DFT results

rev-vdW-DF2 predicts that AlH$_3$Cl(ads) → AlH$_3$(ads) + Cl(ads) on the Mo(110) surface (remark: this method puts whole depositions too far uphill; a bond is so stretched that an adsorbate may be little more than its pieces) has a reaction energy (each species adsorbed separately) of -0.50 eV.
ωB97M-V//ωB97X-D3(BJ) predicts that the gas-phase dissociation InMe(NiPr2)⁺ → InMe + NiPr2⁺ (rearranged) (remark: not checked against measurements) has a dissociation energy at 0 K of 0.61 eV.
r2SCAN+rVV10 predicts that ZnEt2 adsorbed on amorphous Al2O3 with 7.2 OH per nm² (coverage 0.45 per nm², reacted: split into ZnC2H5 (on O) and C2H5 (on Al), 1 Zn-C bond opened) (remark: not checked against measurements; one small patch, and a learned potential made the glass; the surface is metastable, as it has a lower form; other products may be lower) has a reactive adsorption energy from the gas (negative if exothermic) of -1.45 eV.
r2SCAN+rVV10 gives the etch step HBr(g) → Br (on 3 Re) + H (on 3 Re) (HBr breaking its H-Br bond) on clean Re(0001) slab (1.05 nm² surface cell) (remark: not checked against measurements; no saddle was found) an activation barrier (from the start of the path) of 0.00 eV.
r2SCAN+rVV10//rev-vdW-DF2 predicts that cyclo[C(CH$_2$CH$_3$)(SiCl)CHCHCHCH] on the Si termination of IrSi(011) (axis setting b < a < c) (remark: the same calculation in rev-vdW-DF2 missed its lab check) has a formation energy (against CH4(g), SiH4(g), HCl(g) and H2(g)) of 4.29 eV.
ωB97X-D3(BJ) predicts that gaseous SF3⁻ (singlet, anion of: sulfur trifluoride) has a zero-point energy of 0.165 eV.
transition-state theory on r2SCAN+rVV10 with RPBE's prefactor predicts that a single P adatom on Ni(111) (remark: this method missed its lab check on barriers) has a rate per path of hopping in the easiest direction (25 °C) of 2.5e+09 s⁻¹, a rate per path of hopping in the easiest direction (100 °C) of 1.1e+10 s⁻¹, a rate per path of hopping in the easiest direction (250 °C) of 6.4e+10 s⁻¹ and a rate per path of hopping in the easiest direction (400 °C) of 1.7e+11 s⁻¹.
r2SCAN meta-GGA gives an O atom (bonded to 2 Ga and 1 Zn; 2.99 Å from the defect) at interstitial H (charge -1; as a hydroxyl; nearest metals Ga at 2.3 Å, Zn at 2.4 Å, Ga at 2.5 Å, Ga at 2.6 Å and Ga at 2.7 Å) in amorphous Ga-Zn oxide (Ga:Zn = 5:1) (remark: not checked against measurements; a learned potential made the glass; metals trap two of the electrons, and in HSE06 such forms are almost never as stable as charge +1; includes a lasting rearrangement of the glass; without the cell's charged background, about 0.2 eV higher per unit of positive charge; with the core hole its sign may differ) an initial-state O 1s binding-energy shift (relative to its element's mean in the defect-free film) of 0.39 eV and an initial-state O 1s binding-energy shift (relative to the same atom without the defect) of -0.01 eV.
ωB97X-D3(BJ) gives gaseous IrCp(CO)(SMe2)⁺ (doublet, cation of: carbonyl(cyclopentadienyl)(dimethyl sulfide)iridium) a Hirshfeld spin population on the carbonyl ligand of 0.10 and a Hirshfeld spin population on the dimethyl sulfide ligand of 0.08.
rev-vdW-DF2 gives splitting of chemisorbed SiH$_2$Br into adsorbed SiHBr and a hydrogen adatom on Si-terminated NbSi$_2$(10-12) (remark: further bonds break past the saddle) a Si-H distance in the transition state (breaking bond) of 1.99 Å, a magnitude of the transition state's imaginary frequency (rigid slab) of 425 cm-1, a net Bader charge on the adsorbate in the transition state of -0.69 e and a zero-point correction to the forward barrier of -0.06 eV.
ωB97M-V//r2SCAN+rVV10 gives CF adsorbate on the (101) surface of α-cristobalite SiO$_2$ with a single silanol coverage of 4.9 per nm² (molecularly adsorbed at 0.61 per nm²) (remark: the same calculation in r2SCAN+rVV10 missed its lab check; at best metastable, as a reacted form is lower in r2SCAN+rVV10) an adsorption energy (negative if bound) of -0.13 eV.
PBE0-D3(BJ)/SMD//B3LYP-D4 with no outer waters and a literature proton hydration energy predicts that the acid ionization [Sb(OH)$_5$(H$_2$O)](aq) ⇌ H⁺(aq) + [Sb(OH)$_6$]⁻(aq) (remark: the same calculation in ωB97M-V/SMD missed its lab check; the method's mean absolute error on like measurements is 4.1 log units) has a pKa at 25 °C of 2.6.
detailed balance with unit sticking on r2SCAN+rVV10//rev-vdW-DF2 gives cyclo-C(CH$_2$CH$_3$)CH$_2$CH$_2$CH$_2$CH adsorbed on the Al/Co-terminated CoAl(110) surface (remark: the same calculation in rev-vdW-DF2 missed its lab check on binding energies; the slab's lower magnetic state isn't used) a log10 of the desorption rate constant in s⁻¹ (200 °C) of 4.2, a log10 of the desorption rate constant in s⁻¹ (300 °C) of 6.6 and a log10 of the desorption rate constant in s⁻¹ (400 °C) of 8.3.
LAK on r2SCAN geometries predicts that SnO2 (P42/mnm) with P on 6.25% of the Sn sites (1.7×10²¹ cm⁻³) (periodic array of neutral dopants, at the undoped r2SCAN lattice, no spin-orbit coupling) (remark: the same calculation in HSE06 missed its lab check) has a rise of the absorption edge (undoped host with as many electrons in rigid bands) of 1.776 eV, an optical effective mass (undoped host with as many electrons in rigid bands) of 0.454 m_e and a unscreened plasma energy (undoped host with as many electrons in rigid bands) of 2.29 eV.
ωB97X-D3(BJ) predicts that gaseous Ga(O)Me⁻ (doublet, anion of: methyloxogallium) has a zero-point energy of 0.998 eV, a lowest harmonic wavenumber of 77 cm-1 and a highest harmonic wavenumber of 3118 cm-1.
r2SCAN-D4//ωB97X-D3(BJ) gives the gas-phase dissociative electron attachment e⁻ + SnMe3(vinyl) → SnMe3⁻ + C2H3 (remark: not checked against measurements) a thermochemical threshold energy at 0 K of 1.49 eV.